First-principles data

[MN15-L] Ga₂ZnGeO₆ (R3): average electron effective mass = 0.24 m_0
[MS2] InAl3P3Sb (P3m1) (remark: doubtful): average electron effective mass = 0.35 m_0
[r²SCAN+D3(BJ)-ATM] Ba₂SrTiSn₂O₉ (P3̄m1): average electron effective mass = 0.98 m_0
[PBEsol] YInS₃ (R3c): average electron effective mass = 0.44 m_0
[HSE06] K₂ThSb₂ (P3̄m1) (remark: doubtful): average electron effective mass = 0.56 m_0
[r²SCAN+D3(BJ)] MgAu₂O₄ (I4₁/a): average electron effective mass = 3.84 m_0
[rVV10] Bi2S2Te (C2/m) (remark: doubtful: it relaxed to a cell whose proportions differ from the given one's by over 8%): average electron effective mass = 0.15 m_0
[r²SCAN] CaMgSe₂ (R3m): average electron effective mass = 0.80 m_0
[r²SCAN] ordered Sr₃As₁.₅P₀.₅ (Cm) (remark: doubtful: it relaxed to a cell whose proportions differ from the given one's by over 8%): average electron effective mass = 0.66 m_0
[GFN1-xTB (tight binding)] B₂NP (P3m1): average electron effective mass = 0.74 m_0
[SOGGA] CsAlTe2 (C2): average electron effective mass = 0.75 m_0
[optB88-vdW] silver metaphosphate (AgPO₃) (C2/m): average electron effective mass = 0.37 m_0
[EV93] LaCuO₂ (P6₃/mmc): average electron effective mass = 1.02 m_0
[PBEsol+D3(BJ)] BaSrTeBr₂ (P2/m): average electron effective mass = 0.52 m_0
[PBEsol] YGaV₂O₈ (I4̄) (remark: doubtful): average electron effective mass = 3.09 m_0
[PBEsol] In5Al3P8 (Cm): average electron effective mass = 0.12 m_0
[LDA] scandium(III) selenide (Sc₂Se₃) (P2₁/m): average electron effective mass = 0.64 m_0
[PBEsol] HfGeO4 (I41/amd): average electron effective mass = 0.44 m_0
[r²SCAN] Ca4Mg2Te5S (C2/m) (remark: doubtful): average electron effective mass = 0.40 m_0
[HSE06] CuAu-ordered silver indium selenide: average electron effective mass = 0.09 m_0
[r²SCAN] Sr2AlBiO6 (I4/m): average electron effective mass = 0.38 m_0
[HSE06+D3(BJ)] In₄TeSe₂S (Cm): average electron effective mass = 0.13 m_0
[PBEsol] Na₂Li₂TiO₄ (C2/m) (remark: doubtful): average electron effective mass = 1.77 m_0
[r²SCAN] Be4Se3S (I4mm): average electron effective mass = 0.46 m_0